1. NbSi2 [P6_222], Sn impurity, rich limits set by the pure elements or spontaneous vacancies, ignoring other compounds: RPBE on r2SCAN geometries (remark: not checked against measurements) activation energy for interstitial diffusion at equilibrium under Nb-rich conditions, referenced to the most stable site 5.85 eV, activation energy for interstitial diffusion at equilibrium under Si-rich conditions, referenced to the most stable site 5.06 eV
2. ZrC [Fm-3m], one B atom captured by the C monovacancy, B next to 6 Zr, including the vacancy's formation, B taken from B2H6 with release of H2, removed C referred to the pure element: r2SCAN+rVV10 on rescaled r2SCAN geometries (remark: not checked against measurements) solution energy without ZPE correction 1.32 eV, solution energy including r2SCAN zero-point energy 0.98 eV
3. Ti5Si3 [P6_3/mcm], randomly distributed Ti vacancies, 6.2 per 100 lattice sites, or 10% of the Ti sites, begun with parallel moments: PBEsol (remark: relaxed without spin) mean absolute value of the on-site magnetic moments mi 0.00 μB, max. abs. site magnetic moment 0.05 μB
4. diffusion of the pair of substitutional P and a vacancy on Si sites along the (110) twin boundary in MnP-type NiSi: PBEsol (remark: not checked against measurements) segregation energy relative to the same defect in bulk NiSi (negative = favourable) -0.77 eV